{"formula": "double vacancy of adjoining W and S sites in an unsupported 2H-phase WS₂ monolayer", "xc": "r2SCAN+rVV10", "remark": "such values missed their lab check", "(-1/-2) thermodynamic transition level above the valence band edge [eV]": 2.16, "(-1/-2) thermodynamic transition level below the conduction band edge [eV]": -0.19, "position of the -1/-2 defect transition level relative to E_vac [eV]": -3.79}
{"formula": "alpha-quartz SiO2", "sg": "P3221", "case": "C on Si's site next to F on O's site, in its lowest form at each charge", "xc": "DD-r2SCAN", "remark": "its two charges lie on unlike sites or axes; not checked against measurements", "(0/-1) thermodynamic transition level above the valence band edge [eV]": 8.48}
{"formula": "ScAl7N8", "sg": "Cm", "case": "Zn on Al's site, an ordered alloy, on the 2a site with 4 N neighbours at a mean 1.91 Å", "xc": "HSE06", "remark": "the host's gap may be too narrow; not checked against measurements", "(0/-1) thermodynamic transition level above the valence band edge [eV]": 1.02, "(0/-1) thermodynamic transition level below the conduction band edge [eV]": 4.36}
{"formula": "alpha-Al2O3", "sg": "R-3c", "case": "interstitial Fe", "xc": "DD-RSH-CAM", "remark": "a lower state may be missing; less sure for a partly filled d or f shell; the host's gap may be too wide; this method missed its lab check", "(-1/-2) thermodynamic transition level above the valence band edge [eV]": 9.05, "(-1/-2) thermodynamic transition level below the conduction band edge [eV]": 0.93}